crystal  symmetry  theory  calculated band gap [eV]  experiment
SbAsS3  P21  HSE06  2.29  SbAsS3 (amorphous): optical gap = 1.93 eV (film, 298 K, indirect allowed Tauc fit, as-prepared, optical transmission)
Ca2Al3Zr16N21  R3m  r2SCAN  0.00  -
Be2PdSe2S  P-4m2  HSE06  1.33  -
SrZrN2  R-3m  HSE06  1.16  -
WMo2S6  Cmcm  HSE06+D3  1.28  -
Mo2Tc  P-3m1  r2SCAN+rVV10  0.00  -
zinc blende BeTe  -  HSE06  2.71  band gap = 2.8 eV (zinc blende, 300 K, indirect, optical reflection)
Tl2In10Ge3Te19  C2  HSE06  1.54  -